With r²SCAN, we obtain for tetragonal Cu2 Hf1 Rh1 [I4/mmm, No. 139] a bulk modulus K of 180 GPa.

Calculations on trigonal Co2 Fe7 [P-3m1, No. 164] with r²SCAN yield a bulk modulus K of 195 GPa.

Calculations on rhombohedral Be3 Ni2 Si1 [R-3m, No. 166] with r²SCAN yield a bulk modulus K of 172 GPa.

Calculations on monoclinic Ag1 As1 S2 [Cc, No. 9] with r2SCAN+rVV10 yield a bulk modulus K of 41 GPa.

With r2SCAN+rVV10, we obtain for LiNbO2 [R3m] a bulk modulus K of 167 GPa.

Calculations on Sc3Pd7Au2 [P4/mmm] with r2SCAN+rVV10 yield a bulk modulus K of 168 GPa.

Calculations on ZnSiN2 [I-42d] with r²SCAN yield a bulk modulus K of 217 GPa.

Calculations on LiZr2Rh2CuPbSn [R3m] with r2SCAN+rVV10 yield a bulk modulus K of 144 GPa.